An N atom (in C4H12NSi; bonded to H, C and Si; accepting an H bond from O) of the adsorbed product of the step O-H* + SiH2(NHtBu)2 → O-SiH2(NHtBu)* + tBuNH2 on amorphous SiO2 with 4.1 OH per nm² (coverage 0.69 per nm²) was studied in PBEsol ΔSCF on r2SCAN+rVV10 geometries (remark: its lab check passed, but had no case like this; one small patch, and a learned potential made the glass; the surface is metastable, as it has a lower form; the product may have lower forms), where its N 1s core-electron binding energy (CEBE) from the adsorbate-free substrate's vacuum level on a scale anchored to one measured line equals 404.34 eV.
A surface N atom (bonded to 2 H and Si, and to Al of the adsorbate; donating an H bond to N; level with the adsorbate-free surface's top heavy atom; one of 2 alike) beside the adsorbed product of the step N-H* + AlMe2(OiPr) → N-AlMe(OiPr)* + CH4 on β-Si3N4(0001) with 6.0 NH2 and 6.0 NH per nm² (coverage 0.67 per nm²) was studied in r2SCAN ΔSCF on r2SCAN+rVV10 geometries (remark: its lab check passed, but had no case like this; the product may have lower forms), where its N 1s core-electron binding energy (CEBE) from the adsorbate-free substrate's vacuum level on a scale anchored to one measured line equals 402.75 eV, its N 1s binding energy shift relative to the substrate peak equals 2.33 eV, its N 1s core-level shift excluding final-state screening, relative to the same line of the substrate equals 1.52 eV and its screening component of the substrate-referenced nitrogen 1s binding-energy shift equals 0.81 eV.